Simulation summary

crystal & symmetry & system & functional & remark & result \\
\hline
hydrogenated amorphous silicon (a-Si:H) containing 10% hydrogen (H12Si108 supercell) & - & one Xe atom, at one cell's bottleneck, in a ring of 11 Si atoms, centred 2.19 Å from the nearest atom of the undisturbed glass, closest contact Xe to Si 2.90 Å & PBE0-D3(BJ) on r2SCAN+rVV10 geometries & not checked against measurements; a learned potential made the glass; bonds of the glass change; a lower path may be missing & activation energy for permeation, from the gas phase to the top of the easiest path through the glass 5.73 eV; bottleneck energy of the easiest diffusion path through the glass, relative to the most stable site 5.96 eV \\
SiH2Cl adsorbed on Si-terminated IrSi(011) (axes b < a < c) precovered with 2.5 CH2CHCH2 per nm² & - & A = 1.57 nm² & rev-vdW-DF2 & - & d(Si_ads–Ir_surf), shortest 2.31 angstrom; d(H_ads–Ir_surf), shortest 1.70 angstrom; maximum Si–H bond distance in the adsorbate 1.80 angstrom; intramolecular Si–Cl bond length of the adsorbed species 2.10 angstrom \\
Y2O3 (yttrium oxide) & No. 206 & C-type structure, uniaxial tensile stress along [100] & r2SCAN meta-GGA & past the first instability in r2SCAN & transverse strain ε_⊥ orthogonal to [010] and the load under an applied tensile strain of 24.4% 1.4 %; transverse strain ε_⊥ orthogonal to [010] and the load under an applied tensile strain of 25% 2.3 % \\
Si(111), with one CH3 on each top Si atom & - & etch step (*Si)3Si(CH3) + HCl(g) → (*Si)3SiCl + CH4(g) (HCl replacing CH3), 1.15 nm² cell & HSE06-D3(BJ)//r2SCAN+rVV10 with a ωB97M-V cluster correction & not checked against measurements & E_ads = E(surface + reactant) − E(surface) − E(reactant) -0.13 eV; ΣE(isolated products) − ΣE(isolated reactants) -1.29 eV; reaction energy before product desorption (relative to isolated reactants) -1.39 eV; desorption energy of the gas-phase product 0.09 eV \\
reaction Si3H8* → SiH3SiH2* + SiH3* on Ru/Si-terminated CsCl-type RuSi(110) precovered with 7.2 Cl per nm² & - & A = 0.97 nm² & optB88-vdW//rev-vdW-DF2 & not checked against measurements; the surface itself rearranges; the layer rearranges into a higher form than its reference, and a lower one may exist; it may split as it lands; an adsorbate has partly split & surface reaction energy ΔE, each adsorbate in its own cell 0.04 eV \\
amorphous indium gallium zinc oxide with an atomic ratio of In:Ga:Zn = 1:1:4 & - & Zn atom (neighbours O at 1.84, 1.91 and 1.92 Å; nearest metal Zn at 2.98 Å; 2.73 Å from the defect) at interstitial H (charge +1; as a hydroxyl; nearest metals Zn at 2.4 Å, In at 2.5 Å, Zn at 2.5 Å, In at 2.6 Å and Zn at 2.7 Å) & r2SCAN meta-GGA & such values missed their lab check; a learned potential made the glass; includes a lasting rearrangement of the glass & nuclear quadrupole coupling constant C_Q of ⁶⁷Zn 49.8 MHz; quadrupolar asymmetry 0.63 \\
monoclinic zirconia & No. 14 & substitutional silicon impurity at the zirconium site (Si_Zr), charge q = 0, with off-site relaxation of Si, n_def = 1×10²⁰ cm⁻³, avg. over directions & r2SCAN + T-matrix and Boltzmann transport & this method missed its lab check; the host's anharmonic force constants fit less well than usual & κ_lat at 300 K with boundary scattering (L = 20 nm) 4.35 W m-1 K-1; κ_lat at 300 K with boundary scattering (L = 100 nm) 6.08 W m-1 K-1; κ_lat at 300 K with boundary scattering (L = 1000 nm) 7.89 W m-1 K-1 \\
4H-SiC & P63mc & As on Si's site next to interstitial H, on the quasi-cubic site of Si, net spin 1 μB at charge +1 and 0 μB at charge 0, in a metastable form at charge +1 & HISS & one charge is never the lowest (negative U); such values missed their lab check & structural relaxation energy of the q = +1 state from the atomic positions of the q = 0 state 0.62 eV; Huang–Rhys factor in charge state +1, starting from the geometry of charge state 0 9.1; effective harmonic phonon energy of the q = +1 potential energy curve in the +1/0 configuration coordinate diagram 64 meV; structural relaxation energy of the q = 0 state from the atomic positions of the q = +1 state 0.71 eV; Huang–Rhys factor in charge state 0, starting from the geometry of charge state +1 9.6; effective harmonic phonon energy of the q = 0 potential energy curve in the +1/0 configuration coordinate diagram 70 meV \\
amorphous Nb2O5 & - & reaction Nb-O + NH3 → Nb-NH2 + H-O of one molecule with one Nb-O bond, at one 2 Å bond picked as typical, with the attacked Nb bonded to 6 O, and the leaving O to 2 Nb at an angle of 148° to the bond, at the transition state & r2SCAN+rVV10 & a learned potential made the glass; other bonds change too; the attacked bond doesn't fully break & imaginary frequency ω_i of the unstable mode in an otherwise rigid glass 1095 1/cm; distance between the attacked Nb and the leaving O 2.23 angstrom; distance from the molecule-derived N to the attacked Nb site 2.41 angstrom; distance between the attacking molecule's nitrogen and the transferring hydrogen 1.32 angstrom; distance of the transferred hydrogen atom from the leaving oxygen atom 1.21 angstrom \\
zinc-blende AlAs & F-43m & Si on Al's site next to a vacancy of As, in its lowest form at each charge & HSE06 hybrid DFT & not checked against measurements & relaxation volume in charge state -1 with the Fermi level at the valence band maximum -27.0 Å3; relaxation volume for q = -1, E_F at the CBM -23.5 Å3; (dE_f/dε_∥)_min over orientations, (001) biaxial strain, tension positive, q = -1, E_F = E_VBM 117 meV/%; biaxial strain coefficient of the defect formation energy ((001) plane, tensile positive), highest value over all orientations, charge state -1, Fermi energy at the valence-band edge 142 meV/%; strain derivative of the defect formation energy for uniaxial stress along [110] (tensile strain positive), charge state -1, E_F at the VBM, minimum over defect orientations -5 meV/%; formation energy change per unit tensile strain under [110] uniaxial stress, highest value over orientations, q = -1, E_F at the valence band maximum 143 meV/% \\
α-cristobalite SiO2(101) surface with 4.9 single silanol groups per nm² & - & adsorbed product of the step O-H* + O-BCl2* → (O)2BCl* + HCl (earlier: BCl3 binds at O-H and loses Cl as HCl), adsorbed at a surface density of 0.61 × 10¹⁴ per cm² & r2SCAN on r2SCAN+rVV10 geometries & the product may have lower forms & vacuum-level shift upon adsorption (vs. the adsorbate-free surface) 0.13 eV \\
CdTe (cadmium telluride) & - & chlorine-vacancy pair (Cl_Te–V_Cd), charge -1, atom: Cd with 1 Cl at 2.74 Å and 3 Te at 2.82 Å, 2.7 Å from the defect & r2SCAN ΔSCF & such values missed their lab check, which had only other elements & Cd 3d BE shift vs. pristine crystal 0.07 eV; Cd 3d initial-state CLS vs. defect-free bulk -0.06 eV; screening contribution to the Cd 3d binding-energy shift with respect to the pristine crystal 0.13 eV \\
Rh(C2H4)2(acac) adsorbate on Rh(211) in the presence of 7.9 pre-adsorbed NH per nm² & - & 1.78 nm² cell, acac: acetylacetonate & rev-vdW-DF2 & - & maximum Rh–C bond distance in the adsorbate 2.13 angstrom; maximum C-C bond length within the adsorbate 1.51 angstrom; maximum Rh–O bond distance in the adsorbate 2.07 angstrom; maximum C–O bond distance in the adsorbate 1.29 angstrom \\
clean TiN(100) & - & C atom (bonded to 2 H, N and C; C-N 1.48 Å, C-C 1.52 Å; one of 3 alike) of intact adsorbed Hf(NEtMe)4, adsorbed at a surface density of 0.56 × 10¹⁴ per cm² & r2SCAN on r2SCAN+rVV10 geometries & - & ground-state Bader charge of C 0.33 e; spread of initial-state C 1s binding-energy shifts over like sites (maximum minus minimum) 0.19 eV \\
ZnO in the flat-layer P6_3/mmc-type hexagonal structure (planarity imposed), cation sites 2.08% occupied by Si and 2.08% vacant for charge neutrality & - & zero pressure, one Zn46SiO48 SQS & r2SCAN+rVV10 & - & average QTAIM atomic charge of Zn 1.31 e; average QTAIM atomic charge of Si 3.29 e; average QTAIM atomic charge of O -1.33 e \\
sapphire (alumina) & - & calcium-silicon pair (Ca_Al–Si_Al), charge state +2, total spin 1, approximate point group C1 & r2SCAN on HSE06 geometries & - & integrated spin density summed over all Al sites -0.03 electrons; integrated spin density summed over all Ca sites 0.03 electrons; integrated spin density summed over all O sites 2.00 electrons; integrated spin density summed over all Si sites 0.00 electrons \\